DFT results

Q: What does HSE06@PBE give for the (010) face of AlNaK2As2 in Ibam (7.6 Å film)?
A: The ionisation energy is 2.34 eV.

Q: What does PBE+D4 give for the (010) face of In3P2Sb in Imm2 (13.1 Å film)?
A: The ionisation energy is 4.58 eV.

Q: What does r²SCAN give for the Cl_O defect (site 2 of 2) in a sheet of MoO2Br2 (25% Cl)?
A: The ionisation energy is 6.12 eV.

Q: What does r²SCAN give for the (11-20) surface of Cd3S2Se in P3m1 (8.5 Å film)?
A: The ionisation energy is 6.18 eV.